Calculated properties

At the r2SCAN ΔSCF level, an O atom (neighbours In at 2.16 Å (which has 6 O), In at 2.16 Å (6 O), In at 2.22 Å (5 O), In at 2.32 Å (4 O); 3.7 Å from the defect) at an O vacancy (charge 0; the missing O was bonded to 4 In; nearest metals In at 1.7 Å, In at 2.1 Å, In at 2.5 Å, In at 2.6 Å and Ga at 3.8 Å) in amorphous In-Ga oxide (In:Ga = 1:1) (remark: not checked against measurements; a learned potential made the glass; includes a lasting rearrangement of the glass) shows an oxygen 1s core-level binding energy minus its mean value in the film without defects of -0.25 eV.
According to HISS, a H–vacancy defect pair (H_i–V_O) in B4 ZnO (net spin moment: 0 μB for charge +3, 1 μB for charge +2, metastable defect configuration for charge +3) (remark: one charge is never the lowest (negative U); the pair isn't bound at some charges; one vibration describes it poorly; such values missed their lab check) has a Huang–Rhys S of the final charge state +3 after a vertical transition at the geometry of charge state +2 of 84, an effective mode energy in charge state +3, one-dimensional +3/+2 configuration coordinate of 14 meV, an effective mode energy in charge state +2, one-dimensional +3/+2 configuration coordinate of 17 meV and an emission FWHM at 0 K for hole capture in charge state +2 of 0.41 eV.
At the r2SCAN+rVV10 level, a surface Al atom (bonded to 6 Ni and 3 Al, and to F of the adsorbate; 0.2 Å above the adsorbate-free surface's top heavy atom; one of 4 alike) beside intact adsorbed WF6 on bare NiAl (110) substrate (at a coverage of 1.08/nm²) (remark: partly dissociated, with a bond stretched by over 18%; may be in another magnetic state; at best metastable, as a reacted form is lower) shows a minimum bond distance r_min(Al–Ni) of 2.47 angstrom, a longest Al–Ni bond length of 2.67 angstrom, a shortest Al–Al bond of 2.83 angstrom, a longest Al–Al bond length of 2.99 angstrom and a surface–adsorbate Al–F bond length of 1.86 angstrom.
According to HSE06, host O atom near the interface of a-Al2O3 on a-InGaZnO4 (3.2 Å into the amorphous Al2O3 from interface 1, total charge +1, reaction: O-H → H on another O, sought towards the channel's middle) (remark: one path at one site in one model; the products have a lower arrangement; not checked against measurements) has a back-reaction barrier, Eb,rev of 0.73 eV and an energy change of the reaction (products minus reactants) of 0.08 eV.
At the r2SCAN+rVV10 level, the band of the umbrella of CH3 bonded to N (3 modes per cell) at the reacting site after the step N-H* + Hf(NEtMe)4 → N-Hf(NEtMe)3* + HNEtMe on (0001)-oriented β-Si3N4 with 6.0 NH2 and 6.0 NH surface species per nm² (1.5 nm² surface cell) (remark: not checked against measurements; the product may have lower forms) shows an IR intensity per cell from the dynamic dipole normal to the surface of 0.6 km/mol.
At the r2SCAN with semicore states level, an O atom (bonded to 1 In and 3 Zn at 1.90 to 2.15 Å) in amorphous In-Ga-Zn oxide (In:Ga:Zn = 1:3:6) (defect-free, quenched sample 4) (remark: such values missed their lab check; a learned potential made the glass) shows a ¹⁷O C_Q of -3.10 MHz.
According to r2SCAN+rVV10, the reaction O-H* + MoO2Cl2 → O-MoO2Cl* + HCl at a full inhibitor layer of (3-aminopropyl)triethoxysilane (bound by APTES + H* → SiC7H18NO2* + C2H6O; 1.4 per nm²), less one molecule per cell, on a-SiO2 (4.1 OH/nm²) (surface cell area 1.45 nm²) (remark: not checked against measurements; one patch of a glass that a learned potential made; the slab has a lower form) has a transition-state level, with the zero of energy at the separated reactants of -0.03 eV, an activation energy from the adsorbed state of 1.20 eV, a ΔE, separated reactants → adsorbed products of -0.57 eV and a reaction energy including product desorption, relative to the separated reactants of -0.24 eV.
According to binary-encounter-Bethe (BEB) theory on Hartree-Fock orbitals with an ωB97M-V threshold, gaseous HN3 (name: hydrazoic acid) (remark: not checked against measurements) has an electron energy at the peak of the ionisation cross section of 90 eV.
According to HSE06 ΔSCF on r2SCAN geometries, an O–O defect pair (O_i–O_i) in baddeleyite-type HfO2 (charge +2, atom: O with 2 O at 1.47 to 1.51 Å and 2 Hf at 2.29 to 2.54 Å, part of the defect) (remark: such values missed their lab check) has an O 1s XPS chemical shift vs. the mean of all oxygen sites in the defect-free crystal of 5.67 eV.
At the scalar-relativistic r2SCAN level, a single gas-phase pair of neutral N and Os atoms (lowest electronic state found, classical scattering, repulsive part of the potential, Os projectile on a stationary N target, lab-frame energy) (remark: not checked against measurements) shows a nuclear stopping cross section at 1458 eV of 485 eV Å², a nuclear stopping cross section at 4374 eV of 928 eV Å², a nuclear stopping cross section at 14581 eV of 1620 eV Å² and a nuclear stopping cross section at 43743 eV of 2330 eV Å².
At the ωB97M-V/SMD//B3LYP-D4 level, the aqueous cleavage of the Si-O bond of Si(CH3)(OH)2-OSiH3 (a cluster model of a low-k organosilicate) by HF with H3PO4 (3 further explicit waters, etchant at 1 mol/L, its parts already together, associative path) (remark: this method missed its lab check; in ωB97M-V/SMD it lies below a neighboring minimum, so is no barrier from that side) shows a Gibbs free energy of the second transition state (H transfer) relative to the separated reactants at 25 °C of 55.6 kJ/mol and a ΔG(TS3, Si–O cleavage) vs. separated reactants at 25 °C of 54.0 kJ/mol.
At the PBEsol on r2SCAN geometries level, Cu solute in TaSi2 (P6222, #180) (rich limits from the elemental reference phases or the onset of spontaneous vacancy formation, neglecting secondary compound phases) (remark: not checked against measurements) shows an equilibrium Ea for interstitial diffusion from the ground-state site, Ta-rich of 4.10 eV and an equilibrium Ea for interstitial diffusion from the ground-state site, Si-rich of 3.23 eV.
At the RPBE//rev-vdW-DF2 level, the elementary step CCCC* → 2C2* on the Ir(111) surface shows an activation barrier relative to the adsorbed reactant of 1.34 eV.
At the scalar-relativistic LDA level, a single gas-phase pair of neutral Ni and Sn atoms (lowest state found, referenced to the free atoms) (remark: not checked against measurements) shows a pair potential V(r) at r = 0.7 Å of 638.2 eV, a pair potential V(r) at r = 0.8 Å of 389.3 eV, a pair potential V(r) at r = 0.9 Å of 244.0 eV, a pair potential V(r) at r = 1 Å of 153.2 eV, a pair potential V(r) at r = 1.1 Å of 94.69 eV and a pair potential V(r) at r = 1.2 Å of 58.07 eV.
According to ωB97M-V//ωB97X-D3(BJ), gaseous In(SH)2⁺ (cation of: bis(sulfanyl)indium) has a 2S+1 (ground state) of 1.
According to r2SCAN+rVV10, Ce-alloyed polar Pca2₁ Hf0.5Zr0.5O2 with Ce on 12.5% of cation sites (zero stress, one Hf14Zr14Ce4O64 SQS supercell, coherent switching, oxygen moving across the cation planes, Pbcm pathway) has a V/N_cation at the transition state of 33.69 Å3 and a calculated E_gap (at the transition state) of 2.28 eV.
At the HISS level, a vacancy–Be defect pair (V_Al–Be_Al) in wurtzite AlN (P63mc, #186) (net magnetization 1 μB (q = -1), 0 μB (q = -2)) (remark: the spin is unsure; may be a broken-symmetry spin state; the pair isn't bound at some charges; such barriers missed their lab check, and real ones can be far lower) shows an Eb (Marcus), hole capture, q = -2 of 1.03 eV.
According to rev-vdW-DF2//r2SCAN+rVV10, the reaction O-H* + O-Hf(C5H5)(NMe2)2* → (O)2Hf(C5H5)(NMe2)* + HNMe2 (later ligand exchange; following O-H* + HfCp(NMe2)3 → O-Hf(C5H5)(NMe2)2* + HNMe2; the grafted Hf is bonded to two O and one OH of the surface) on hydroxylated monoclinic ZrO2(001) with 7.5×10¹⁴ cm⁻² bridging OH groups (1.07 nm² supercell) (remark: not checked against measurements) has an energy change of reaction, final state = separated products of 0.72 eV, an E_rxn to the isolated products, best site sampled of -0.07 eV, a ΔE(ads. products), pre-desorption reaction energy of -0.08 eV and an E_des of the gaseous product of 0.79 eV.
According to r2SCAN molecular dynamics, one impact of a neutral 5 eV H atom on p(2×2) asymmetric-dimer model of clean Si(100) (incident along the normal, on a line that passes 1.79 Å from Si at the top and 0.84 Å from Si 1.4 Å below the top, slab at 0 K) (remark: the total energy wasn't well conserved; one trajectory, not a mean) has a largest kinetic energy acquired by a recoiling Si atom of the target of 0.68 eV.
According to rev-vdW-DF2, Mo on W's site beside an adatom of H in free-standing monolayer 2H-WS2 (remark: not checked against measurements) has a formation energy when neutral (from bcc Mo, H2 gas and bcc W) of 1.50 eV.
According to RPBE, Ti at the Σ9 (221)[1-10] symmetric tilt grain boundary in fcc Cu (one solute atom per 0.77 nm²) (remark: only its sign in r2SCAN was checked against measurements) has a ΔW_sep per solute atom (Rice-Wang), as-cleaved solute site, negative for embrittlement of 0.58 eV.
According to r2SCAN, an O atom (bonded to 2 In and 1 Ga; 3.67 Å from the defect) at interstitial H (charge -1; as a hydroxyl; nearest metals Zn at 2.1 Å, Zn at 2.3 Å, Ga at 2.3 Å, In at 2.7 Å and In at 3.0 Å) in amorphous InGaZnO_x (In/Ga/Zn molar ratio 2/1/1) (remark: not checked against measurements; a learned potential made the glass; it may ionize in a larger cell; metals trap two of the electrons, and in HSE06 such forms are almost never as stable as charge +1; without the cell's charged background, about 0.2 eV higher per unit of positive charge; with the core hole its sign may differ) has an initial-state chemical shift of the O 1s binding energy from its mean in the defect-free film of -0.48 eV and an initial-state O 1s core-level shift (CLS) from the same atom's binding energy in the pristine structure of -0.11 eV.
According to ωB97M-V//ωB97X-D3(BJ), gas-phase fragmentation of the ZrOI2⁻ anion to ZrOI⁻ and atomic iodine (remark: not checked against measurements; includes a large, rough spin-orbit shift; spin-contaminated) has a fragmentation energy at 0 K of 4.27 eV.
According to harmonic transition-state theory on rev-vdW-DF2, the reaction RhCp(CO)2* → Rh(cyclo[CCHCHCHCH])(CO)2* + H* on Rh(111) precovered with 1.3 (Cp) per nm² (supercell area of 1.57 nm²) (remark: this method missed its lab check on clean surfaces' barriers; the barrier may be too high, as the path starts above the reactants' lowest state; may be too fast, as any rise to the separated fragments isn't counted) has a log10 γ (reaction probability per gas-phase collision with the surface, no blocking by the layer, 300 °C) of 0.0.